Computed values

According to r2SCAN+rVV10, Cs3RbKI5 (P4mm) has a density ρ of 4.37 g cm⁻³, an energy above the lowest-energy combination of other phases of 15 meV/atom and an atomisation energy per atom of 2.88 eV atom⁻¹.
At the DFT-r2SCAN level, trigonal Li3TlF6 (P-3c1) shows a density ρ of 5.10 g cm⁻³, an energy above the lowest-energy combination of other phases of 26 meV/atom and an atomisation energy per atom of 3.91 eV atom⁻¹.
According to DFT-r2SCAN, trigonal Hf2Zr2S3 (P-3m1) has a density ρ of 8.13 g cm⁻³, an energy above the lowest-energy combination of other phases of 56 meV/atom, an atomisation energy per atom of 6.22 eV atom⁻¹ and a density of states at the Fermi level of 0.13 per eV per atom.
According to r2SCAN+rVV10, orthorhombic LiSrLaSe3 (Imm2) has a density ρ of 4.67 g cm⁻³, an energy above the lowest-energy combination of other phases of 58 meV/atom and an atomisation energy per atom of 4.73 eV atom⁻¹.